DFT (PBEsol) gives rock salt calcium sulfide a density of 2.683 g/cm³, a mean distance to the nearest neighbour of 2.816 Å, a lattice constant a of 5.632 Å and a mean distance from the S site to its 6 nearest neighbours of 2.816 Å. When CaS (Fm-3m) is measured, the density is 2.602 g/cm³ (rock salt, 298 K, X-ray density) and a = 5.68 Å (cF8).